C15 Pd₂Sr, Ag replacing Pd (AgPd), 1 out of 16 by PBE → N(E) within ~0.4 eV of EF 0.440 states/eV per atom
Bi₄AsTe₄I (C2/m), (010) face, t_film = 6.5 Å by LDA → E_vac − E_CBM 5.08 eV
magnesium metagermanate (P1), neutral O monovacancy (VO) (site 3 of 6), 30-atom supercell, referenced to the pure elements by PBE → formation energy 3.34 eV
BeK₄PAs (R3m), (112̄0) face, t_film = 11.3 Å by LDA → E_vac − E_CBM 1.86 eV
4H-gallium(II) selenide, freestanding sheet, N = 4 layers by r2SCAN+D3(BJ) → valence band maximum below the vacuum level 5.48 eV; vs expt.: GaSe (phase not stated): ionisation energy 5.4 eV
SnBaS₂, (010) slab, about 12 Å thick, with calcium in place of the outermost barium by PBEsol → avg. NN distance rNN 2.646 Å, vertical height h between the lowest and highest atoms 8.848 Å, nearest-neighbor distance between a substituted site and the rest of the film 2.671 Å
PdPtBr2Cl2, sheet by LDA (remark: doubtful: it includes the strain energy of another functional's geometry) → E_f -0.50 eV/atom
CoMn (Pm3̄m), Pt replacing Co (PtCo), 1 out of 16 by r2SCAN → a-axis length 2.863 Å, average nearest-neighbor distance at the 8-coordinate dopant site 2.552 Å, relative variation of the volume per atom 2.127 %